Calculated properties

compound & space group & case & method & remark & result \\
\hline
V$_2$MoTiN$_4$ & P$\bar{6}$m2 & on the lattice of V2MoCrN4 & DFT-PBEsol & - & stiffness matrix element C33 888.5 GPa; stiffness matrix element C44 280.3 GPa; Poisson's ratio (Hill) 0.250; aggregate compressional wave velocity V$_P$ 10.12 km s⁻¹; S-wave velocity of the polycrystalline material 5.846 km s⁻¹; Θ$_D$ (elastic) 941.4 K \\
InTi$_3$Bi$_5$ & P6/mmm & - & PET-OMat-S (machine-learned potential) & - & V/N 28.4 Å3/atom \\
Cu$_2$C$_3$S$_3$ & P$\bar{1}$ & - & DFT-PBEsol & - & E$_{form}$ 0.03 eV atom⁻¹ \\
MnPtCu2 & P4/mmm & - & DFT (LDA) & - & net spin moment 1.11 μ_B/atom \\
Ir$_2$AgRu$_4$ & Imm2 & - & vdW-DF3-opt2 & - & theoretical VBM–CBM gap 0.00 eV \\
C$_{12}$H$_{12}$S$_4$ & P2$_1$/c & at 8 GPa & HSE06+D3(BJ) & doubtful: the cell isn't fully relaxed & theoretical lowest direct bandgap 1.611 eV; hole effective mass m$_h$* harmonically averaged over directions 0.527 m_e \\
PdCr$_2$Te$_4$ & C2/m & - & rMS-RPBEl & not the ground state & electronic DOS in a window of about ±0.2 eV centered on the Fermi energy 0.458 states/eV per atom; spin polarization P close to the Fermi level 8.24 %; max. atomic spin moment m$_s$ 3.088 μ_B \\
RaSr$_2$PdO$_5$ & Immm & - & PET-MAD-S 1.6 (machine-learned potential) & - & Hill shear modulus 47.90 GPa; Hill-averaged Young's modulus 123.3 GPa; Poisson's ratio (Hill) 0.287; aggregate compressional wave velocity V$_P$ 4.806 km s⁻¹; S-wave velocity of the polycrystalline material 2.626 km s⁻¹; Θ$_D$ (elastic) 348.8 K \\
MnPd$_4$Pt & C2/m & +1% biaxial strain in the (001) plane & DFT-HSE06 & - & net spin moment 0.14 μ_B/atom \\
Sb$_3$Cl$_{14}$Br & I4/m & - & DFT-r2SCAN & - & E$_{form}$ -0.74 eV atom⁻¹ \\
CaCuAsF & P4/nmm & on the lattice of SrCuAsF & HSEsol & - & electronic DOS in a window of about ±0.2 eV centered on the Fermi energy 0.332 states/eV per atom \\
MgIrAgIn & P4$_2$/mmc & - & DFT-r2SCAN & - & V/N 17.0 Å3/atom \\